{"compound": "IrRh4Al5", "space_group": "P4/m", "method": "DFT-HSE06", "density of states within about 0.2 eV of the Fermi level [states/eV per atom]": 0.190}
{"compound": "HfZr3Ge2N2", "space_group": "P3m1", "method": "DFT-HSE06", "density of states within about 0.2 eV of the Fermi level [states/eV per atom]": 0.328}
{"compound": "tetragonal SrRuCoAs₂", "space_group": "I4̄m2, No. 119", "method": "BEEF-vdW", "density of states within about 0.2 eV of the Fermi level [states/eV per atom]": 0.430}
{"compound": "cubic PdCu₄Sn", "space_group": "F4̄3m, No. 216", "method": "DFT (LDA)", "density of states within about 0.2 eV of the Fermi level [states/eV per atom]": 0.477}
{"compound": "tetragonal Ni₅SiAs", "space_group": "P4/mmm, No. 123", "system": "uniaxially strained by -0.5% along [001]", "method": "SCAN+rVV10", "density of states within about 0.2 eV of the Fermi level [states/eV per atom]": 0.534}
{"compound": "TaNi2P2", "space_group": "P-3m1", "method": "DFT-HSE06", "density of states within about 0.2 eV of the Fermi level [states/eV per atom]": 0.362}
{"compound": "orthorhombic La₆Cu₃Ni", "space_group": "Amm2, No. 38", "system": "uniaxially strained by +0.5% along [010]", "method": "AM05", "remark": "doubtful", "density of states within about 0.2 eV of the Fermi level [states/eV per atom]": 1.098}
{"compound": "hexagonal LuCuGa", "space_group": "P6₃/mmc, No. 194", "method": "HISS+SOC", "density of states within about 0.2 eV of the Fermi level [states/eV per atom]": 0.328}
{"compound": "orthorhombic Ti₃TaNi₂", "space_group": "Fmm2, No. 42", "method": "DFT-PBEsol", "density of states within about 0.2 eV of the Fermi level [states/eV per atom]": 1.119, "shear modulus (Hill average) [GPa]": 37.15, "Young's modulus (Hill average) [GPa]": 104.0, "Drude plasma energy (mean over directions) [eV]": 2.751, "resistivity times mean free path, ρλ (mean over directions) [10⁻¹⁶ Ω m²]": 13.77, "Poisson's ratio (Hill average)": 0.399}
{"compound": "hexagonal ZrRuZn", "space_group": "P6̄2m, No. 189", "method": "SCAN+rVV10", "density of states within about 0.2 eV of the Fermi level [states/eV per atom]": 0.674}
{"compound": "orthorhombic Sc₂ZrAuCu₂Al₃", "space_group": "Amm2, No. 38", "method": "vdW-DF3-opt2", "density of states within about 0.2 eV of the Fermi level [states/eV per atom]": 0.677}
{"compound": "W2MnSe4Te2", "space_group": "P3m1", "method": "DFT-r2SCAN", "remark": "not the ground state", "density of states within about 0.2 eV of the Fermi level [states/eV per atom]": 0.149, "spin polarisation near the Fermi level [%]": 56.56, "largest spin moment on one atom [μB]": 3.425}